A Ta<sub>Nb</sub> center (14-fold site) in Nb<sub>6</sub>CP<sub>2</sub> [C2/m, monoclinic] (1/18 substitution) was studied in PBEsol, where its substitutional energy equals 0.05 eV.
A W<sub>Ca</sub> center in CaY<sub>2</sub>Al<sub>9</sub> [R-3m, rhombohedral] (1/4 substitution) was studied in PBEsol (remark: doubtful), where its substitutional energy equals 2.82 eV.
A Fe<sub>Co</sub> center in CoSi<sub>4</sub> [P3<sub>1</sub>21, trigonal] (1/6 substitution) was studied in vdW-DF-cx (remark: doubtful: it includes the strain energy of another functional's geometry), where its substitutional energy equals -0.02 eV.
A Pd<sub>Cd</sub> center in zinc-blende CdS (1/16 substitution) was studied in r²SCAN, where its substitutional energy equals 2.65 eV.
A Sr<sub>La</sub> center in La<sub>4</sub>Rh [I4<sub>1</sub>/amd, tetragonal] (1/24 substitution) was studied in HSE06, where its substitutional energy equals 0.42 eV.
Within PBEsol, a Cu<sub>Pt</sub> center (site 1 of 2) in RhPt<sub>3</sub> [P4/mmm, tetragonal] (1-in-24 doping, with +2.4% equibiaxial strain parallel to (001)) is found to have a substitutional energy of -0.09 eV.
Within r2SCAN+rVV10, a Hg<sub>Al</sub> center in MnIr<sub>3</sub>Al<sub>2</sub> [P-3m1, trigonal] (1/12 substitution) is found to have a substitutional energy of 3.99 eV.
Within PBEsol, a Sn<sub>Bi</sub> center in Sr<sub>3</sub>BiO<sub>6</sub> [R-3, rhombohedral] (1/4 substitution) is found to have a substitutional energy of -0.38 eV.
Bi substituting for S in CsHS [I4/m] (1 in 8) was studied in PBEsol, where its substitutional energy equals 3.19 eV.
A Sm<sub>La</sub> center in LaSb<sub>5</sub>O<sub>12</sub> [R-3m, rhombohedral] (1/4 substitution) was studied in PBEsol, where its substitutional energy equals 1.51 eV.
Within r²SCAN, Bi substituting for Sc in BaScO3 [Pm-3m] (1 in 8) is found to have a substitutional energy of 3.67 eV.
Within N12, a Cu<sub>Hg</sub> center (site 3 of 3) in Hg<sub>3</sub>Zn<sub>3</sub>SeTe<sub>5</sub> [Pm, monoclinic] (1/6 substitution) (remark: doubtful: it includes the strain energy of another functional's geometry) is found to have a substitutional energy of 0.47 eV.
Within HSE06, Li substituting for Pd (4-fold site) in Pd2Si [P31m] (1 in 18) is found to have a substitutional energy of 0.70 eV.
Within r2SCAN+rVV10, a B<sub>C</sub> center in MgLa<sub>2</sub>CoC [P4/mmm, tetragonal] (1/6 substitution) is found to have a substitutional energy of 0.57 eV.
An Al<sub>Ge</sub> center (site 1 of 2) in Ni<sub>2</sub>Ge [P-62m, hexagonal] (1/9 substitution) was studied in PBEsol, where its substitutional energy equals -0.18 eV.
A Cu<sub>Ni</sub> center in MgTiNi<sub>4</sub> [F-43m, cubic] (1/16 substitution) was studied in PBEsol, where its substitutional energy equals 0.45 eV.